Relaxed structures from a DFT study of these cases:
- solid Zr(C7H15N2O)4 (C7H15N2O has SMILES CCN(C)C([O-])=NC(C)C); molecular crystal, hypothetical packing copied from the Hf analogue
- gaseous Zr(C7H15N2O)4 (C7H15N2O has SMILES CCN(C)C([O-])=NC(C)C); hypothetical packing copied from the Hf analogue

They can include metastable forms, forms that only their symmetry keeps from distorting, and reference structures, such as a clean host or a free molecule. Many lattices were held, and may come from another functional.

The crystal (Zr(C7H15N2O)4), relaxed in rev-vdW-DF2 with the lattice free:
{"group": "P2_1/c", "cell": {"a": 11.124, "b": 19.439, "c": 17.782, "beta": 116.99}, "sites": [["C", "4e", 0.0212, 0.6873, 0.3165], ["C", "4e", 0.0423, 0.1274, 0.1578], ["C", "4e", 0.0669, 0.5803, 0.9924], ["C", "4e", 0.0689, 0.1053, 0.6562], ["C", "4e", 0.0852, 0.2407, 0.4486], ["C", "4e", 0.1097, 0.2455, 0.3203], ["C", "4e", 0.1127, 0.0457, 0.7906], ["C", "4e", 0.1148, 0.5171, 0.8893], ["C", "4e", 0.1153, 0.7468, 0.688], ["C", "4e", 0.12, 0.7267, 0.3948], ["C", "4e", 0.1553, 0.0694, 0.8811], ["C", "4e", 0.2003, 0.5384, 0.6428], ["C", "4e", 0.2013, 0.5141, 0.2887], ["C", "4e", 0.2146, 0.705, 0.1775], ["C", "4e", 0.2198, 0.5588, 0.8756], ["C", "4e", 0.2821, 0.5997, 0.6379], ["C", "4e", 0.3463, 0.0605, 0.6141], ["C", "4e", 0.3656, 0.1324, 0.0985], ["C", "4e", 0.3665, 0.1925, 0.2194], ["C", "4e", 0.3764, 0.5617, 0.5441], ["C", "4e", 0.393, 0.1228, 0.3955], ["C", "4e", 0.4472, 0.7233, 0.0513], ["C", "4e", 0.4622, 0.1022, 0.6816], ["C", "4e", 0.4764, 0.1156, 0.8236], ["C", "4e", 0.4818, 0.173, 0.3759], ["C", "4e", 0.4867, 0.1437, 0.0814], ["C", "4e", 0.4909, 0.0805, 0.2394], ["C", "4e", 0.4952, 0.66, 0.8598], ["H", "4e", 0.0078, 0.027, 0.7665], ["H", "4e", 0.016, 0.1028, 0.4986], ["H", "4e", 0.0265, 0.2126, 0.4743], ["H", "4e", 0.0365, 0.5922, 0.3856], ["H", "4e", 0.0602, 0.0185, 0.3365], ["H", "4e", 0.0663, 0.7473, 0.429], ["H", "4e", 0.0768, 0.665, 0.2841], ["H", "4e", 0.0871, 0.2042, 0.9651], ["H", "4e", 0.0953, 0.114, 0.8823], ["H", "4e", 0.1003, 0.1473, 0.126], ["H", "4e", 0.1043, 0.5341, 0.0321], ["H", "4e", 0.1096, 0.5566, 0.6467], ["H", "4e", 0.1114, 0.0979, 0.2137], ["H", "4e", 0.1218, 0.6948, 0.6642], ["H", "4e", 0.1392, 0.0272, 0.9171], ["H", "4e", 0.1419, 0.7406, 0.755], ["H", "4e", 0.1496, 0.6185, 0.0131], ["H", "4e", 0.1653, 0.0156, 0.4457], ["H", "4e", 0.1656, 0.7293, 0.878], ["H", "4e", 0.1664, 0.5051, 0.5867], ["H", "4e", 0.1699, 0.532, 0.2236], ["H", "4e", 0.1712, 0.5924, 0.8198], ["H", "4e", 0.189, 0.2213, 0.4793], ["H", "4e", 0.1956, 0.7015, 0.1113], ["H", "4e", 0.1961, 0.558, 0.3265], ["H", "4e", 0.2021, 0.6927, 0.4373], ["H", "4e", 0.207, 0.6529, 0.1995], ["H", "4e", 0.218, 0.6322, 0.5827], ["H", "4e", 0.2594, 0.5065, 0.6988], ["H", "4e", 0.26, 0.0946, 0.578], ["H", "4e", 0.2619, 0.085, 0.912], ["H", "4e", 0.2784, 0.5917, 0.9308], ["H", "4e", 0.2883, 0.1714, 0.066], ["H", "4e", 0.2909, 0.5245, 0.8665], ["H", "4e", 0.2943, 0.5238, 0.5198], ["H", "4e", 0.3069, 0.0033, 0.8149], ["H", "4e", 0.3124, 0.0199, 0.6434], ["H", "4e", 0.3128, 0.6326, 0.6938], ["H", "4e", 0.3189, 0.7235, 0.2146], ["H", "4e", 0.3204, 0.0814, 0.0748], ["H", "4e", 0.3222, 0.1516, 0.4113], ["H", "4e", 0.3329, 0.0899, 0.3406], ["H", "4e", 0.3466, 0.6066, 0.5013], ["H", "4e", 0.3793, 0.0362, 0.5704], ["H", "4e", 0.3825, 0.7413, 0.5652], ["H", "4e", 0.3834, 0.6954, 0.9927], ["H", "4e", 0.4016, 0.5949, 0.2321], ["H", "4e", 0.4081, 0.6888, 0.8128], ["H", "4e", 0.4207, 0.1965, 0.6095], ["H", "4e", 0.4359, 0.6036, 0.3888], ["H", "4e", 0.4384, 0.6435, 0.1303], ["H", "4e", 0.4521, 0.5664, 0.7861], ["H", "4e", 0.4542, 0.143, 0.013], ["H", "4e", 0.4552, 0.0892, 0.4494], ["H", "4e", 0.4661, 0.0635, 0.2895], ["H", "4e", 0.4664, 0.5385, 0.544], ["H", "4e", 0.4664, 0.6941, 0.3939], ["H", "4e", 0.4676, 0.6392, 0.9074], ["H", "4e", 0.4761, 0.036, 0.1978], ["H", "4e", 0.4785, 0.2458, 0.9587], ["N", "4e", 0.0195, 0.5606, 0.9039], ["N", "4e", 0.026, 0.2303, 0.3572], ["N", "4e", 0.085, 0.2325, 0.2415], ["N", "4e", 0.1196, 0.1031, 0.7399], ["N", "4e", 0.4013, 0.1353, 0.1887], ["N", "4e", 0.4017, 0.2115, 0.2987], ["N", "4e", 0.4037, 0.5804, 0.6299], ["N", "4e", 0.4199, 0.1299, 0.7421], ["O", "4e", 0.1123, 0.1575, 0.6286], ["O", "4e", 0.224, 0.2235, 0.8657], ["O", "4e", 0.2839, 0.2364, 0.1636], ["O", "4e", 0.4087, 0.1366, 0.863], ["Zr", "4e", 0.2575, 0.1967, 0.7545]]}

A free molecule (28 C, 60 H, 8 N, 4 O and 1 Zr atoms), relaxed in rev-vdW-DF2:
101
pbc="F F F"
H 4.498 -0.325 -1.045
H 5.731 -1.101 -0.009
H 4.944 0.425 0.511
H -1.518 -1.263 -4.644
H -2.278 -2.861 -4.766
H -0.502 -2.733 -4.798
H 0.784 4.456 -1.289
H -0.21 5.389 -2.445
H 0.761 3.989 -3.01
H -2.79 -0.72 3.172
H -2.986 0.132 4.739
H -1.916 -1.3 4.613
H 5.279 -3.464 2.888
H 5.918 -2.97 1.305
H 4.439 -3.955 1.391
H -4.024 -2.239 -1.788
H -4.442 -3.953 -2.053
H -4.152 -2.887 -3.445
H -3.534 4.724 -1.974
H -2.423 5.664 -2.997
H -3.68 4.661 -3.753
H 0.498 -0.849 5.478
H 1.297 0.608 6.126
H 1.499 0.164 4.408
H 1.357 -2.352 3.34
H 0.717 -4.004 3.106
H -0.277 -2.575 2.674
H -0.625 -3.508 0.36
H 0.388 -4.934 0.756
H 0.773 -3.921 -0.668
H 1.106 1.424 -3.692
H 2.517 0.53 -4.328
H 2.332 0.809 -2.564
H 2.538 -1.793 -2.243
H 2.683 -2.001 -4.014
H 1.406 -2.863 -3.109
H -3.585 0.716 -2.362
H -4.945 0.92 -1.217
H -3.631 -0.253 -0.874
H -3.287 0.824 1.397
H -4.554 2.041 1.045
H -2.908 2.564 1.508
H 3.003 1.715 1.832
H 2.792 3.471 2.094
H 2.137 2.682 0.62
H 0.519 4.418 2.729
H -0.891 3.328 2.864
H -0.198 3.684 1.263
H 4.709 -1.078 2.482
H 3.237 -2.049 2.541
H -2.05 -3.672 -1.32
H -2.157 -4.412 -2.932
H -2.57 2.576 -2.905
H -1.482 3.507 -3.937
H -1.148 1.037 5.732
H -0.161 2.077 4.716
H 2.3 -3.457 1.247
H 0.514 -0.871 -4.353
H -3.306 2.799 -0.936
H 1.271 2.185 3.505
O 2.236 0.093 -0.315
O -1.395 -1.474 -0.829
O 0.496 2.063 -0.947
O -1.192 -0.457 1.66
N 3.756 -1.346 0.639
N -1.453 -2.456 -2.898
N -1.005 3.533 -1.897
N -1.181 0.504 3.738
N 1.343 -1.67 0.68
N 0.051 -0.641 -2.293
N -1.636 1.551 -0.64
N 0.364 1.093 1.93
C 4.786 -0.538 -0.01
C -1.42 -2.317 -4.347
C 0.148 4.384 -2.178
C -2.278 -0.399 4.084
C 4.993 -3.138 1.877
C -3.827 -3.116 -2.418
C -2.966 4.711 -2.916
C 0.785 0.188 5.246
C 0.743 -2.988 2.681
C 0.401 -3.903 0.369
C 1.796 0.589 -3.497
C 1.97 -1.918 -3.177
C -3.861 0.737 -1.295
C -3.481 1.809 0.949
C 2.312 2.562 1.697
C 0.051 3.507 2.321
C 4.144 -1.871 1.951
C -2.346 -3.487 -2.359
C -2.014 3.519 -2.962
C -0.441 1.028 4.888
C 1.288 -3.012 1.246
C 1.024 -0.726 -3.386
C -3.068 1.8 -0.529
C 0.999 2.306 2.44
C 2.442 -1.005 0.362
C -0.915 -1.523 -2.046
C -0.749 2.381 -1.166
C -0.643 0.412 2.472
Zr 0.029 0.059 -0.099

A free molecule (28 C, 60 H, 8 N, 4 O and 1 Zr atoms), relaxed in rev-vdW-DF2:
101
pbc="F F F"
H -2.872 3.474 -1.076
H -3.452 3.785 -2.74
H -1.703 3.892 -2.346
H -3.473 -2.35 4.5
H -4.182 -0.9 3.746
H -2.524 -0.851 4.431
H 4.32 1.893 3.661
H 4.231 0.51 2.554
H 3.552 0.383 4.209
H 2.084 -3.468 -1.374
H 3.496 -3.55 -2.478
H 1.829 -3.561 -3.134
H -1.12 1.674 -5.584
H -0.345 1.349 -4.008
H -0.867 3.002 -4.425
H -0.747 -3.956 2.836
H -1.932 -5.287 2.93
H -1.872 -4.062 4.218
H 2.805 4.992 2.41
H 4.075 3.757 2.246
H 2.7 3.777 1.106
H 2.698 -0.458 -5.6
H 1.457 -0.064 -4.38
H 1.606 -1.73 -4.988
H -1.219 -0.993 -4.06
H -2.235 -2.462 -3.984
H -0.803 -2.295 -2.92
H -2.209 -2.765 -0.891
H -3.667 -2.921 -1.925
H -3.654 -1.778 -0.55
H -1.197 2.504 3.078
H -2.79 3.239 2.734
H -1.673 2.816 1.392
H -3.651 1.387 0.378
H -4.679 1.814 1.778
H -4.375 0.1 1.373
H 1.205 -0.521 4.344
H 1.57 -2.264 4.507
H 0.156 -1.726 3.556
H 1.046 -2.998 1.428
H 2.392 -3.573 2.47
H 2.733 -2.722 0.936
H 0.874 2.823 -2.407
H 2.48 3.523 -2.052
H 1.431 2.915 -0.726
H 4.432 2.015 -1.402
H 4.144 0.27 -1.126
H 3.461 1.471 -0.003
H -2.754 0.582 -4.079
H -3.28 2.235 -4.383
H -2.625 -3.522 1.27
H -3.81 -3.682 2.584
H 2.424 3.222 4.129
H 1.112 3.199 2.927
H 3.896 -1.899 -3.933
H 3.766 -0.249 -3.342
H -3.373 -0.611 -2.723
H -3.008 0.871 3.332
H 3.103 -1.252 2.858
H 2.678 1.254 -2.966
O -1.132 1.793 -0.654
O -1.012 -1.82 1.061
O 0.869 1.672 1.172
O 0.757 -1.705 -0.959
N -2.56 1.919 -2.459
N -2.684 -1.936 2.618
N 2.431 1.591 2.84
N 2.545 -1.688 -2.387
N -1.723 -0.163 -1.5
N -1.689 0.145 1.835
N 1.596 -0.367 1.656
N 1.452 0.325 -1.51
C -2.641 3.346 -2.14
C -3.246 -1.472 3.879
C 3.688 1.053 3.342
C 2.481 -3.148 -2.341
C -1.127 1.936 -4.514
C -1.772 -4.217 3.132
C 2.992 3.938 2.153
C 2.175 -0.831 -4.705
C -1.641 -1.753 -3.384
C -3.042 -2.216 -1.354
C -2.047 2.507 2.378
C -3.922 1.104 1.407
C 1.198 -1.489 3.817
C 2.054 -2.766 1.801
C 1.759 2.742 -1.76
C 3.691 1.272 -1.061
C -2.495 1.631 -3.899
C -2.777 -3.375 2.346
C 2.185 3.019 3.071
C 3.175 -1.141 -3.591
C -2.498 -1.122 -2.277
C -2.679 1.116 2.308
C 2.06 -1.431 2.547
C 2.406 1.362 -1.897
C -1.813 1.155 -1.568
C -1.825 -1.177 1.863
C 1.656 0.936 1.914
C 1.608 -0.991 -1.648
Zr -0.12 -0.016 0.149
